Calculated properties

crystal	system	method	remark	result
clean Si(001)-2×1, strained by +1.5% in its plane	reaction SiH3CH3(g) → SiH2CH3* + H* (dissociative adsorption) at the two atoms of one dimer (bare Si and bare Si), 2.44 nm² cell	transition-state theory on rev-vdW-DF2//r²SCAN+rVV10	r2SCAN+rVV10 missed its lab check on barriers	log10 of the rate constant of crossing the barrier in s⁻¹ (from the adsorbed state, 400 °C) 9.5; log10 of the rate constant of crossing the barrier in s⁻¹ (from the adsorbed state, 600 °C) 10.1
clean (11-20) surface of AlN	reaction Si2H6(g) → SiH3* + SiH3* (dissociative adsorption; SiH3 goes to the N atom and SiH3 to the Al atom) at two bonded surface atoms (bare Al and bare N), 1.07 nm² cell	transition-state theory on HSE06-D3(BJ)//r²SCAN+rVV10	r2SCAN+rVV10 missed its lab check on barriers; a higher saddle may lie on the way	log10 of the rate constant of crossing the barrier in s⁻¹ (from the adsorbed state, 1100 °C) 12.2; log10 of the rate constant of crossing the barrier in s⁻¹ (from the adsorbed state, 1350 °C) 12.5
Ge(100)-2×1 with the dangling bond of every dimer atom saturated by one H	etch step (*Ge)2GeF2 + HF(g) + HF(g) → (*Ge)GeF3 + *GeH + HF(g) (HF breaking the Ge-Ge back bond, with a second HF as the proton's relay; once the site has reacted with 1 HF), 1.28 nm² cell	transition-state theory on RPBE//r²SCAN+rVV10	r2SCAN+rVV10 missed its lab check on barriers; a lower path may exist	log10 of the rate constant of crossing the barrier in s⁻¹ (from the adsorbed state, 25 °C) -21.7; log10 of the rate constant of crossing the barrier in s⁻¹ (from the adsorbed state, 250 °C) -6.9
clean AlAs(110)	reaction Mg (adatom) + Al (top layer) → Mg (top layer) + Al (adatom) (an adatom's exchange into the top layer), 1.36 nm² cell	transition-state theory on rev-vdW-DF2//r²SCAN+rVV10	not checked against measurements	log10 of the rate constant of crossing the barrier in s⁻¹ (400 °C) 3.0; log10 of the rate constant of crossing the barrier in s⁻¹ (550 °C) 4.9; log10 of the rate constant of crossing the barrier in s⁻¹ (700 °C) 6.2
hydroxylated anatase TiO2(001) surface with a terminal OH density of 4.7 nm⁻²	reaction O-H* + O-Ti(OEt)3* → (O)2Ti(OEt)2* + EtOH (later ligand exchange; following O-H* + Ti(OEt)4 → O-Ti(OEt)3* + EtOH; the grafted Ti is bonded to one O and one OH of the surface), 1.28 nm² cell	transition-state theory on ωB97M-V//r²SCAN+rVV10	r2SCAN+rVV10 missed its lab check on barriers; a higher saddle may lie on the way; a lower path may exist; the products lie above the transition state	log10 of the rate constant of crossing the barrier in s⁻¹ (100 °C) 2.4; log10 of the rate constant of crossing the barrier in s⁻¹ (200 °C) 4.8; log10 of the rate constant of crossing the barrier in s⁻¹ (300 °C) 6.4; log10 of the rate constant of crossing the barrier in s⁻¹ (400 °C) 7.5
α-quartz SiO2(0001) with 9.7 geminal silanols per nm²	etch step (*O)2SiF(OH) + HF(g) + NH3(g) → (*O)SiF2(OH) + *OH + NH3(g) (HF breaking the Si-O back bond, with NH3 as the proton's relay), 1.44 nm² cell	transition-state theory on ωB97M-V//r²SCAN+rVV10 with a CCSD(T) cluster correction	r2SCAN+rVV10 missed its lab check on barriers; this method's largest rise lies between other states	log10 of the rate constant of crossing the barrier in s⁻¹ (from the adsorbed state, 25 °C) -6.2; log10 of the rate constant of crossing the barrier in s⁻¹ (from the adsorbed state, 250 °C) 1.9; log10 of the rate constant of crossing the barrier in s⁻¹ (from the adsorbed state, 600 °C) 6.2
otherwise clean GaN(10-10)	reaction B(C2H5)3(g) + NH2* → NH(B(C2H5)2)* + C2H6(g) (exchange with a surface group; the two bonds swap partners) at a surface Ga atom, a neighbouring N bears H, 1.32 nm² cell	transition-state theory on RPBE//r²SCAN+rVV10	not checked against measurements	log10 of the rate constant of crossing the barrier in s⁻¹ (from an intermediate, 700 °C) 7.5; log10 of the rate constant of crossing the barrier in s⁻¹ (from an intermediate, 900 °C) 8.5; log10 of the rate constant of crossing the barrier in s⁻¹ (from an intermediate, 1100 °C) 9.2
uncovered Pt(111) surface	reaction MoCl5 → MoCl4* + Cl* (dissociative adsorption), 1.07 nm² cell	transition-state theory on r²SCAN+rVV10	this method missed its lab check on barriers; its electronic state is in doubt	log10 of the rate constant of crossing the barrier in s⁻¹ (from the adsorbed state, 100 °C) 10.5; log10 of the rate constant of crossing the barrier in s⁻¹ (from the adsorbed state, 200 °C) 11.0; log10 of the rate constant of crossing the barrier in s⁻¹ (from the adsorbed state, 300 °C) 11.4; log10 of the rate constant of crossing the barrier in s⁻¹ (from the adsorbed state, 400 °C) 11.6
hydroxylated β-Ga2O3(010) surface (5.8 terminal OH nm⁻², 5.8 bridging OH nm⁻²)	reaction O-GaEt2* + O3 → O-GaEt(CH2CH2-OOOH)* (oxidant's insertion; following O-H* + GaEt3 → O-GaEt2* + C2H6; the grafted Ga is bonded to one O and one OH of the surface), 1.37 nm² cell	transition-state theory on RPBE//r²SCAN+rVV10	not checked against measurements; a higher saddle may lie on the way; a lower path may exist; an electron probably moves on adsorption; its electronic state is in doubt; one determinant describes ozone poorly; the surface has already gained unpaired spins	log10 of the rate constant of crossing the barrier in s⁻¹ (from the adsorbed state, 100 °C) 3.6; log10 of the rate constant of crossing the barrier in s⁻¹ (from the adsorbed state, 200 °C) 5.5; log10 of the rate constant of crossing the barrier in s⁻¹ (from the adsorbed state, 300 °C) 6.7; log10 of the rate constant of crossing the barrier in s⁻¹ (from the adsorbed state, 400 °C) 7.6
hydroxylated α-Al2O3(0001) surface bearing 15.3 bridging OH per nm²	reaction O-H* + Y(MeCp)3 → O-Y(MeCp)2* + MeCpH (first ligand exchange), 1.37 nm² cell	transition-state theory on rev-vdW-DF2//r²SCAN+rVV10	r2SCAN+rVV10 missed its lab check on barriers	log10 of the rate constant of crossing the barrier in s⁻¹ (from the adsorbed state, 100 °C) -1.4; log10 of the rate constant of crossing the barrier in s⁻¹ (from the adsorbed state, 200 °C) 1.7; log10 of the rate constant of crossing the barrier in s⁻¹ (from the adsorbed state, 300 °C) 3.7; log10 of the rate constant of crossing the barrier in s⁻¹ (from the adsorbed state, 400 °C) 5.1
amorphous Si2N2O terminated with 1.7 NH2, 3.4 OH and 3.4 NH groups per nm²	etch step (*NH)2(*O)SiF + HF(g) + H2O(g) → (*NH)(*O)SiF2 + *NH2 + H2O(g) (HF breaking the Si-N back bond, with H2O as the proton's relay), at the Si that starts bonded to F at 1.59, O at 1.64, N at 1.69 and N at 1.71 Å, whose 1.71 Å bond breaks, 1.18 nm² cell	transition-state theory on HSE06-D3(BJ)//r²SCAN+rVV10	r2SCAN+rVV10 missed its lab check on barriers; a higher saddle may lie on the way; a proton is already shared or passed in the adsorbed state; its edge-sharing tetrahedra may be unusually reactive; one patch of a glass that a learned potential made; one site of one small amorphous model; the surface is metastable, as it has a lower form	log10 of the rate constant of crossing the barrier in s⁻¹ (from the adsorbed state, 25 °C) -9.6; log10 of the rate constant of crossing the barrier in s⁻¹ (from the adsorbed state, 250 °C) -0.5; log10 of the rate constant of crossing the barrier in s⁻¹ (from the adsorbed state, 600 °C) 4.2
fluorinated wurtzite ZnO(10-10) with 11.9 F/nm²	ligand transfer F* + Htfac → tfac* + HF (tfac = trifluoroacetylacetonate), which hands tfac to a top Zn atom (originally bonded to 4 F and 1 O), 1.34 nm² cell	transition-state theory on HSE06-D3(BJ)//r²SCAN+rVV10	r2SCAN+rVV10 missed its lab check on barriers; a higher saddle may lie on the way; the barrier may be largely the molecule's release from another site; the surface is metastable, as it has a lower form	log10 of the rate constant of crossing the barrier in s⁻¹ (from the adsorbed state, 150 °C) 7.0; log10 of the rate constant of crossing the barrier in s⁻¹ (from the adsorbed state, 250 °C) 7.9; log10 of the rate constant of crossing the barrier in s⁻¹ (from the adsorbed state, 350 °C) 8.6